Computed values

Calculations on tetragonal Ti₇Pd₁₁In₂ (space group P4/mmm, tetragonal) with r2SCAN yield a bulk modulus of 153 GPa.
With an optimally tuned hybrid with spin-orbit coupling, we obtain for KPb2Cl5 (space group P21/c) a calculated bandgap of 5.10 eV. Measurements on it find a band gap of 4.79 eV (monoclinic).
Calculations on tetragonal Mg₂₉In₂Te₃₂ (space group P4̄2m, tetragonal) with r²SCAN+rVV10 yield a bulk modulus of 35 GPa.
Calculations on AgMg3Pd(PO4)3 (space group Imma) with r²SCAN+rVV10 yield a density of 4.31 g/cc, a decomposition energy ΔEd (compound minus competing phases) of 51 meV per atom and a cohesive energy of 5.25 eV/atom.
With r2SCAN, we obtain for PaP2 (space group P4/nmm) a modulus of rigidity of 67 GPa and an E-modulus of 172 GPa.
With learned potential, on a structure that it relaxed and DFT didn't, we obtain for a (310)-oriented monoclinic ScHf₆Zr₃N₁₂ surface (space group P2/m, monoclinic) (slab: large) a MLIP adsorption energy of S (MLIP-relaxed structure, no DFT relaxation) of -1.66 eV.
With r2SCAN, we obtain for Ta2SiC3 (space group R3m) a modulus of rigidity of 145 GPa and an E-modulus of 369 GPa.
With r²SCAN+rVV10, we obtain for a (010)-oriented orthorhombic LiMgMnIn₁₂Ga₂As₁₆ surface (space group Fmm2, orthorhombic) a surface energy γ of 0.72 J m⁻².
With r²SCAN+rVV10, we obtain for monoclinic Tl₃BiI₆ (space group P2₁/c, monoclinic) a modulus of rigidity of 7 GPa and an E-modulus of 19 GPa.
With r2SCAN, we obtain for NbCu2Hg2 (space group I4/mmm) a V/N of 17.0 Å3/atom.
With r²SCAN+rVV10, we obtain for cubic Bi₂MgTe₄ (space group Fd3̄m, cubic) a net spin moment of 0.00 μ_B/atom.
Calculations on the point defect Hᵢ in tetragonal BeSiSb₂ (space group I4̄2d, tetragonal) with r²SCAN+rVV10, against HSE06's band edges yield a defect donor level below the conduction band edge of 0.56 eV, an acceptor energy level EA measured from the top of the valence band of 0.36 eV, a min(ET − EV, EC − ET) for the deepest defect level of 0.36 eV and a H⁺ interstitial formation energy at the valence band edge of 1.61 eV.
Calculations on Cu4Al4PSe6I (space group F-43m) with r²SCAN+rVV10 yield a net spin moment of 0.00 μ_B/atom.
With G0W0 with spin-orbit coupling, we obtain for monoclinic Ga₂Al₂GeSb₂Te (space group C2, monoclinic) a calculated bandgap of 1.30 eV.
With r2SCAN, we obtain for a (110)-oriented β-sodium aluminate surface (remark: may be polar) a surface energy γ of 1.54 J m⁻².
Calculations on monoclinic Ti₉N₇ (space group C2/m, monoclinic) with r2SCAN yield a calculated bandgap of 0.00 eV.
With r²SCAN+rVV10, we obtain for trigonal Tl₂HfO₃ (space group P3̄, trigonal) a bulk modulus of 45 GPa.
With r²SCAN+rVV10, we obtain for orthorhombic NaLa₃Ga₄ (space group Pmmn, orthorhombic) a formation enthalpy of -0.62 eV/atom.
With r²SCAN+U, we obtain for Cs8Fe8SnGe15O48 (space group P1) a calculated bandgap of 3.40 eV.
With the study of a defect (r²SCAN, against HSE06's band edges, with one trapped carrier's self-interaction removed), we obtain for the point defect P_S in cubic Ca₃PbS₄ (space group I4̄3m, cubic) a defect formation energy E_f (EF at midgap, most favorable chemical potentials) of 0.74 eV.
Calculations on trigonal K₂Na₄BaSr₂O₆ (space group P3̄m1, trigonal) with r²SCAN+rVV10 yield a net spin moment of 0.00 μ_B/atom.
Calculations on In3BiSe (space group P21/m) with r²SCAN+rVV10 yield a net spin moment of 0.00 μ_B/atom.
With r²SCAN+U, we obtain for trigonal CsTlW₂O₈ (space group P3̄, trigonal) a density of 5.75 g/cc and a decomposition energy ΔEd (compound minus competing phases) of 71 meV per atom.
With HSE06, we obtain for monoclinic BiHgO₂Cl (space group C2/c, monoclinic) a calculated minimum direct band gap of 3.31 eV.